Calculated properties

- AgBa2CoN (No. 123), boron on the nitrogen site (B_{N}), site fraction 1/6: PBEsol density of states within about 0.4 eV of the Fermi level 0.550 states/eV per atom
- N3ZnZr4 (No. 194), neutral zinc interstitial (Zn_{i}), supercell size: 48 atoms: HSE06 density of states within about 0.4 eV of the Fermi level 0.242 states/eV per atom
- CN3Nb8 (No. 164), neutral antisite carbon on the nitrogen sublattice (C_{N}) (site 2 of 2), supercell size: 48 atoms: optPBE-vdW density of states within about 0.4 eV of the Fermi level 0.435 states/eV per atom
- Li2N2U (No. 164), neutral vacancy on the lithium sublattice (V_{Li}), supercell size: 30 atoms: SCAN+rVV10 density of states within about 0.4 eV of the Fermi level 0.771 states/eV per atom, spin polarisation near the Fermi level 95.24 %, net spin moment of the cell 11 μB, largest spin moment on one atom 1.843 μB
- ScNi2Ga (Fm-3m), Li substituting for Sc, 1 in 8: PBEsol density of states within about 0.4 eV of the Fermi level 0.654 states/eV per atom
- MgSc4PdCu2 (R-3m), Ni substituting for Pd, 1 in 4: r2SCAN density of states within about 0.4 eV of the Fermi level 0.753 states/eV per atom
- ScRh4In3 (C2/m): HSE06 density of states within about 0.4 eV of the Fermi level 0.325 states/eV per atom
- Ga3In5Te8 (No. 139), neutral vacancy on the gallium sublattice (V_{Ga}) (site 2 of 2), supercell size: 32 atoms: HSE06 density of states within about 0.4 eV of the Fermi level 0.326 states/eV per atom
- AuSbSn (No. 216): LDA density of states within about 0.4 eV of the Fermi level 0.393 states/eV per atom
- Cu2FeNiZr8 (No. 89): LDA density of states within about 0.4 eV of the Fermi level 1.153 states/eV per atom, highest zone-centre vibration of the computed cell 235.0 cm⁻¹, energy of mixing from Zr4CuNi and Zr4CuFe in the I422 structure -0.489 meV/atom
- AlCo4Nb (No. 216), zinc on the aluminum site (Zn_{Al}), site fraction 1/4: PBEsol density of states within about 0.4 eV of the Fermi level 1.230 states/eV per atom, spin polarisation near the Fermi level -0.86 %, net spin moment of the cell 0.233 μB, largest spin moment on one atom 0.017 μB
- Pd3V13 (No. 38), neutral antisite palladium on the vanadium sublattice (Pd_{V}) (site 2 of 7), supercell size: 32 atoms: HSE06 density of states within about 0.4 eV of the Fermi level 0.662 states/eV per atom